Simulation summary

VTiSi (space group P4/nmm, no. 129), ε_[100] = -2%, uniaxial by N12 => density of states within about 0.2 eV of the Fermi level 0.547 states/eV per atom, energy relative to the unstrained cell 0.093 meV/atom, uniaxial stress, positive in tension -0.049 GPa